Simulation summary

Calculations on MnNb35N18 (Cm) with DFT (PBEsol) yield a bulk modulus of 270 GPa. With DFT (r2SCAN), we obtain for Cs$_{2}$C$_{2}$O$_{4}$ (Pbam) a bulk modulus of 27 GPa. With r2SCAN+rVV10, we obtain for LaYN2 (P4/nmm) a bulk modulus of 130 GPa. Calculations on Sc$_{7}$Al$_{9}$O$_{24}$ (Cm) with DFT (r2SCAN) yield a bulk modulus of 225 GPa. With r2SCAN+U, we obtain for CuZnF$_{5}$ (P2$_{1}$/c) a bulk modulus of 59 GPa. With DFT (r2SCAN), we obtain for Ca$_{2}$Ru$_{2}$Al$_{2}$B (P4/mmm) a bulk modulus of 70 GPa. With DFT (r2SCAN), we obtain for Ti$_{3}$TaNbC$_{4}$N (Cm) a bulk modulus of 290 GPa. With DFT (r2SCAN), we obtain for CrPt4Ga2 (Pnma) a bulk modulus of 201 GPa.